## hexagonal AlPtMn (space group P6_3/mmc, no. 194)
r2SCAN results
cell volume per atom: 14.9 Å³ per atom